First-principles data

With BEEF-vdW, we obtain for a substitutional Au impurity at the W site (Au_W) in AlO4W (C2/m) (1 in every 6 substituted) (remark: doubtful: it includes the strain energy of another functional's geometry) a substitutional energy of 6.92 eV. Calculations on Pd2Pt2Sn (C2/m) with PBEsol yield a formation energy of -0.35 eV/atom. Calculations on a substitutional Zn impurity at the Cd site (Zn_Cd) (site 1 of 8) in ordered CdS0.75Se0.25 (R3m) (1 in every 24 substituted) with r²SCAN yield a calculated largest energy gap near the Fermi level of 1.135 eV and a calculated ε(lowest unoccupied) − ε(highest occupied) of 1.135 eV. Calculations on monoclinic dieuropium trioxide with r²SCAN yield a near-Fermi-level density of states (DOS, window half-width ≈ 0.4 eV) of 0.544 states/eV per atom, a near-EF spin polarization of 100 % and a maximum site-projected spin moment of 6.050 μ_B. Calculations on CaMg6Pr (P-6m2) with PBEsol yield a magnetization M of 0.35 Bohr magnetons per atom. With HSE06, we obtain for ordered CuInSe1.5S0.5 (C2) a formation energy of -0.60 eV/atom. Calculations on MgLa2TiO6 (C2/m) with HSE06 yield a calculated largest energy gap near the Fermi level of 5.040 eV and a calculated ε(lowest unoccupied) − ε(highest occupied) of 5.040 eV. With PBEsol, we obtain for a neutral Hf-site vacancy (V_Hf) (13-fold site) in Co2Hf3Si4 (C2/m) (27 atoms/cell) a near-Fermi-level density of states (DOS, window half-width ≈ 0.4 eV) of 0.547 states/eV per atom. With r²SCAN, we obtain for ordered Cd0.75Hg0.25Se (Pmn2_1) a calculated largest energy gap near the Fermi level of 0.652 eV and a calculated ε(lowest unoccupied) − ε(highest occupied) of 0.652 eV. With PET-OMat-S (machine-learned potential), we obtain for Ca2Se2SiTe2 (Cmmm) an incompressibility of 30 GPa. Calculations on PSe4Y (P-1) with LDA yield an electron effective mass of 0.63 m₀. Calculations on the Ni3Y2 (110) surface (Cmce) (film thickness 4.4 Å) with r²SCAN yield a work function Φ of 3.20 eV.